Computed values

a mean-field microkinetic model on r2SCAN+rVV10//rev-vdW-DF2 (worse than guessing on published processes) run on AB thermal ALD cycle for Cu on Cu(111) with A = Cu(P(CH3)3)Cp and B = CH3CH2OH, doses: 10 Pa for 2 s then 100 Pa for 10 s, with 5 s purges (remark: this model missed its lab check; the precursor already loosens a ligand as it lands; the model has no sink for the precursor's carbon, so any that stays limits growth; self-limited growth) finished: net Cu growth per cycle at 400 °C = 4.8 atoms/nm²